With r2SCAN, we obtain for germanium solute at the Σ5 (210)[001] coincidence-site-lattice symmetric tilt boundary in bcc molybdenum (substituting for Mo 0.3 Å from the boundary plane, one solute atom per 0.89 nm²) (remark: this method missed its lab check) a segregation energy from a substitutional site in bulk Mo (negative if bound) of -1.11 eV.